formula & case & theory & remark & result \\
\hline
reaction AlI* → Al* + I* on Al/Cu-terminated θ-CuAl2(101) & - & harmonic transition-state theory on optB88-vdW//rev-vdW-DF2 & the same calculation in rev-vdW-DF2 missed its lab check on barriers & log10 of the forward rate constant in s⁻¹ at 200 °C 9.6; log10 of the forward rate constant in s⁻¹ at 300 °C 10.1; log10 of the forward rate constant in s⁻¹ at 400 °C 10.4; log10(k_rev/s⁻¹) at 300 °C, per site at unit coverages 8.8; log10 of the reactive uptake coefficient per gas-surface collision at T = 300 °C 0.0 \\
α-cristobalite SiO2(101) surface with 4.9 single silanol groups per nm² & band of the Hf-O stretch of OH bonded to Hf (mixed with the motion of the slab's own bonds; the highest in wavenumber of 3 such; one mode per cell) at the reacting site before the step Hf-O-H* + TiCl4 → Hf-O-TiCl3* + HCl (earlier: HfCl4 binds at O-H and loses Cl as HCl, then H2O replaces the grafted group's Cl with OH, releasing HCl (three times)), supercell cross-section 1.6 nm² & r2SCAN+rVV10 & - & average length of the bonds undergoing the stretching vibration 1.916 Å; Cartesian interatomic force constant along the bond 25.1 eV/Å² \\
product complex for the gas-phase ligand-exchange reaction GeCl4 + In(CH3)3 → GeCl3CH3 + In(CH3)2Cl & calculated as a singlet & r2SCAN-D4//ωB97X-D3(BJ) & not checked against measurements & H_rel (298 K, separated reactants as zero) -150.2 kJ/mol \\
F diffusion along the Σ3 (110) twist grain boundary in bcc W & - & PBEsol & the same calculation in r2SCAN missed its lab check & relative energy of substitutional F, referenced to the most stable F state there 0.00 eV; E(F_i) − E(most stable F state there) 0.37 eV \\